Simulation summary

Sb-site As (site 1 of 2) in Sc8BiSb5 (space group I-4) (1-in-10 replacement) was studied in r²SCAN, where its electronic DOS in a window of about ±0.4 eV centered on the Fermi energy equals 0.942 states/eV per atom.
Within r²SCAN, Sb substituting for Nb in Nb3Au (space group Pm-3n) (4.17% Sb) is found to have an electronic DOS in a window of about ±0.4 eV centered on the Fermi energy of 1.030 states/eV per atom.
Within HSE, a neutral Zn-on-Cr antisite in Cr4AgZnS8 (space group I-4m2) (28-atom cell) is found to have an electronic DOS in a window of about ±0.4 eV centered on the Fermi energy of 0.230 states/eV per atom, a spin polarization ratio near the Fermi energy of 53.89 %, a total spin moment per cell of 18.13 μ_B and a highest spin magnetic moment among all atomic sites of 2.906 μ_B.
Within HISS, a neutral N interstitial in SrMg3Ag2 (space group P6/mmm) (36-atom simulation cell) is found to have an electronic DOS in a window of about ±0.4 eV centered on the Fermi energy of 0.399 states/eV per atom.